Simulation summary

Q: What does rev-vdW-DF2 give for the reaction RhCp(CO)2* → Rh(CO)2* + (Cp)* on Rh(211) precovered with 7.9 O per nm² (periodic surface cell of 1.78 square nanometres) (remark: this method missed its lab check on clean surfaces' barriers; the layer rearranges into a higher form than its reference, and a lower one may exist; the clean surface's value is doubtful)?
A: The coverage-induced shift of the transition-state energy from its clean-surface value, both relative to the gas phase is 2.96 eV.

Task: estimate the r²SCAN+rVV10//rev-vdW-DF2 result for the reaction SiH2I2* → SiHI2* + H* on Co/Si-terminated CoSi(100) precovered with 8.5 Cl per nm² (1.17 nm² cell) (remark: the same calculation in rev-vdW-DF2 missed its lab check on clean surfaces' barriers; the layer rearranges into a higher form than its reference, and a lower one may exist; the slab's lower magnetic state isn't used; it binds differently on the clean surface; the clean surface's value is doubtful).
Answer: coverage-induced shift of the transition-state energy from its clean-surface value, both relative to the gas phase 3.18 eV

Q: What does optB88-vdW//rev-vdW-DF2 give for the reaction RuCl2(CO)3* + B* → RuCl(CO)3* + BCl* on Ru(0001) precovered with 23.9 B per nm² (1.59 nm² cell) (remark: the same calculation in rev-vdW-DF2 missed its lab check on clean surfaces' barriers; the barrier may be too high, as the path starts above the reactants' lowest state; the surface itself rearranges; the layer rearranges into a higher form than its reference, and a lower one may exist; the search may have missed a lower arrangement of the layer; the clean surface's cell may differ in width)?
A: The coverage-induced shift of the transition-state energy from its clean-surface value, both relative to the gas phase is 3.20 eV.

Q: What does RPBE//rev-vdW-DF2 give for the reaction TiI4* → TiI3* + I* on Al-terminated γ-TiAl(110) precovered with 3.7 CH3CH(CH2)CH3 per nm² (periodic surface cell of 1.37 square nanometres) (remark: the surface itself rearranges; the layer rearranges into a higher form than its reference, and a lower one may exist; may include a further rebuilding of the surface; it binds differently on the clean surface; DFT didn't follow the whole path; the clean surface's value is doubtful)?
A: The coverage-induced shift of the transition-state energy from its clean-surface value, both relative to the gas phase is 3.69 eV.